InGa3N4 [Amm2], +1% biaxial strain in the (001) plane
functional: r²SCAN
longest distance from In to its first shell of neighbours: 2.125 Å
strain normal to the (001) plane: -1.139 %

triclinic AgZn3InS5 [#1], P = 1 GPa
functional: r²SCAN
longest distance from In to its first shell of neighbours: 2.501 Å
change in volume: -1.359 %

monoclinic InAl3AsSb3 [#8], (001) in-plane biaxial strain of +1%
functional: HSE
longest distance from In to its first shell of neighbours: 2.821 Å
strain normal to the (001) plane: -0.785 %

Cu2In [C2/c], -1.2% biaxial strain in the (010) plane
functional: r²SCAN
longest distance from In to its first shell of neighbours: 2.909 Å
strain normal to the (010) plane: 1.296 %